DFT results

compound, system, theory, bond distance of the new Al-Si bond in the product state [Å], bond distance of the new Cl-Si bond in the product state [Å]
"H/Si(110) surface, H-covered everywhere but the reaction site", "reaction AlCl3(g) → AlCl2* + Cl* (dissociative adsorption) at two bonded surface atoms (bare Si and bare Si), 1.25 nm² surface cell", r2SCAN+rVV10, 2.43, 2.10